Calculated properties

When AgGaSbCl (11-20) (R3m) (t_film = 6.5 Å) is calculated with PBE, the ionization potential (IP) is 5.3 eV. When a neutral vacancy on the arsenic sublattice in Ga3AlP3As (R3m) (vs. pure elements, 32 atoms/cell) is calculated with revPBE (remark: doubtful: it includes the strain energy of another functional's geometry), the formation enthalpy is 2.5 eV. We ran r2SCAN+D3(BJ) on a 2D form of InGaS2 (R3m) (N = 2 layers) and found that its mean NN distance is 2.429 Å, its thickness between the outermost atoms is 12.87 Å and its average layer spacing d_avg is 7.976 Å. We ran PBE on NaLiTaNbO6 (R3) and found that its atomic volume is 12 Å³ per atom. We ran PBE on the (010) surface of TaNbAsP (Imm2) (3.4 Å film) and found that its electron affinity is 4.7 eV. We ran r2SCAN+D3(BJ) on As substituting for O (4-fold site) in hexagonal La2O3 (P-3m1) (1 in 18) and found that its total magnetization of the cell is 1 μB and its largest local spin magnetic moment μ_spin is 0.417 μB. When a substitutional bismuth impurity at the sulfur site in a sheet of In6TeSe3S2 (site fraction 1/6) is calculated with PBEsol, the lattice parameter a is 7.010 Å, the thickness between the outermost atoms is 5.908 Å, the average distance from the dopant site to its 3 nearest neighbors is 2.833 Å and the relative change in area per atom is 2.700 %. When Sn2GeSiC2N8 (Pm) is calculated with LAK (remark: doubtful: it includes the strain energy of another functional's geometry), the energy relative to the composition-weighted average of Sn2GeSi3N8 and Sn2GeC3N8 in their Pm forms is 7.334 meV per atom.